Calculations on Hf2ZnGa3 (#65) with r²SCAN yield a nearest neighbours (Ga–Ga) of 2.74 Å, a nearest neighbours (Hf–Ga) of 2.77 Å and a nearest neighbours (Zn–Ga) of 2.84 Å.